{"formula": "GeSi2C2Sn", "sg": "I-4m2", "case": "(100) surface, 5.2 Å film", "xc": "MACE-MPA-0 (machine-learned potential)", "remark": "doubtful: the cells may differ in a second way, such as a distortion that only some of them made, so their differences needn't come from the stated change", "surface energy per unit area [J m-2]": 1.1}
{"formula": "LaFe2P2", "sg": "I4/mmm", "case": "(101) surface, 7.1 Å film", "xc": "PET-OMat-S (machine-learned potential)", "surface energy per unit area [J m-2]": 1.6}
{"formula": "GaAlP2", "sg": "P3m1", "case": "(11-20) surface, 7.8 Å film", "xc": "revPBE+D3(BJ)", "remark": "doubtful: it includes the strain energy of another functional's geometry", "surface energy per unit area [J m-2]": 1.1}
{"formula": "PtPdSi (platinum palladium silicide)", "sg": "F-43m", "case": "(110)-oriented surface, 6.1 Å film", "xc": "GGA-PBE", "surface energy per unit area [J m-2]": 1.2}
{"formula": "(100) intermetallic LiCu3 surface", "sg": "I4/mmm", "case": "7.3 Å film", "xc": "PET-MAD-S 1.6 (machine-learned potential)", "surface energy per unit area [J m-2]": 1.4}
{"formula": "orthorhombic ZnSiN2", "sg": "Pna21", "case": "(100) surface, 7.9 Å film", "xc": "PET-OMat-S (machine-learned potential)", "surface energy per unit area [J m-2]": 1.8}
{"formula": "Mg2ZnO3 (magnesium zinc oxide)", "sg": "P-3m1", "case": "(10-10)-oriented surface, 5.2 Å film", "xc": "PBE+D3(BJ)", "remark": "doubtful: it includes the strain energy of another functional's geometry", "surface energy per unit area [J m-2]": 2.7}
{"formula": "GaAl2As3 (gallium aluminum arsenide)", "sg": "P3m1", "case": "(11-20)-oriented surface, 8.0 Å film", "xc": "GGA-PBE", "remark": "doubtful: it includes the strain energy of another functional's geometry", "surface energy per unit area [J m-2]": 0.6}
{"formula": "rock-salt AlAs", "sg": "Fm-3m", "case": "(001) surface, 8.0 Å film", "xc": "GGA-PBE", "surface energy per unit area [J m-2]": 0.5}
{"formula": "HfZr2TiN2 (hafnium zirconium titanium nitride)", "sg": "Amm2", "case": "(010)-oriented surface, 15.4 Å film", "xc": "PET-OMAD-S (machine-learned potential)", "surface energy per unit area [J m-2]": 2.1}
{"formula": "In2S3", "sg": "R-3c", "case": "(0001) surface, 8.8 Å film", "xc": "PET-OMat-S (machine-learned potential)", "surface energy per unit area [J m-2]": 0.0}
{"formula": "Ti4VN5", "sg": "Immm", "case": "(001) surface, 22.2 Å film", "xc": "r²SCAN", "surface energy per unit area [J m-2]": 3.0}